Computed values

Within r2SCAN, Ca₃MnAl₃Si₂ (P6̄2m, #189) is found to have a calculated energy band gap of 0.00 eV.

Within HSE06, PdTi3S6 (P-31c) is found to have a calculated energy band gap of 0.00 eV.

Within HSE06, CsK₂Mn₃(P₂O₇)₂Cl (P2/c, #13) is found to have a calculated energy band gap of 5.12 eV.

Within r2SCAN+rVV10, CsSb₄O₆Br (P6/mmm, #191) is found to have a calculated energy band gap of 3.18 eV.

Within HSE06, ilmenite-type CuVO3 (R-3) is found to have a calculated energy band gap of 1.45 eV.

Within HSE06, Li₂UHf₂Se₆ (C2/m, #12) is found to have a calculated energy band gap of 0.00 eV.

Within HSE06, Li₃CePu₂Se₆ (C2/m, #12) is found to have a calculated energy band gap of 2.46 eV.

Within HSE06, CsBiF₄ (Cmcm, #63) is found to have a calculated energy band gap of 4.66 eV.